Formula & System & Method & Remark & Result \\
\hline
Sn migration along the hcp Ru (11-21)[1-100] symmetric tilt GB & - & GGA-PBEsol & the same calculation in r2SCAN missed its lab check & activation energy for diffusion along [1-100] (including any defect formation energy) 3.41 eV; activation energy for diffusion along [11-2-6] (including any defect formation energy) 3.41 eV; activation energy in the easiest direction minus the bulk value -1.65 eV; lowest grain-boundary diffusion activation energy relative to bulk, including the segregation energy -2.20 eV \\
diffusion of Ta within the plane of the Σ3 (111)/[1-10] symmetric tilt GB of FCC Cu & - & r²SCAN & this method missed its lab check & activation energy for diffusion along [1-10] (including any defect formation energy) 1.82 eV; activation energy for diffusion along [11-2] (including any defect formation energy) 1.82 eV; activation energy in the easiest direction minus the bulk value -0.07 eV; lowest grain-boundary diffusion activation energy relative to bulk, including the segregation energy -0.08 eV \\
diffusion of Ag along the coincidence interface between Ir(111) and Ti-terminated TiN(111) & periodic interface cell with 16:13 surface cells, 13.9° between the lattices, TiN strain 0.8% × 0.8% & GGA-PBEsol & the same calculation in r2SCAN missed its lab check; an idealized interface; metastable, as the host can rebuild around the defect & activation energy for diffusion along [-101] (including any defect formation energy) 4.04 eV; activation energy for diffusion along [1-21] (including any defect formation energy) 4.04 eV; activation energy in the easiest direction minus the bulk value -0.37 eV; lowest grain-boundary diffusion activation energy relative to bulk, including the segregation energy -0.72 eV \\
Al diffusion along the Σ19 (116)[1-10] symmetric tilt grain boundary in bcc Mo & - & RPBE & the same calculation in r2SCAN missed its lab check & activation energy for diffusion along [1-10] (including any defect formation energy) 1.39 eV \\
F migration in bulk Rh & - & RPBE & the same calculation in r2SCAN missed its lab check & activation energy of diffusion, Ea, with any defect formation energy included 2.32 eV \\
diffusion of Ge along the coincidence interface between Cu(111) and N-terminated TiN(111) & periodic interface cell with 4:3 surface cells, 30° between the lattices, TiN strain -2.4% × -2.4% & r²SCAN & this method missed its lab check; an idealized interface & activation energy for diffusion along [-101] (including any defect formation energy) 1.18 eV; activation energy for diffusion along [1-21] (including any defect formation energy) 1.18 eV; activation energy in the easiest direction minus the bulk value -0.57 eV; lowest grain-boundary diffusion activation energy relative to bulk, including the segregation energy -0.51 eV \\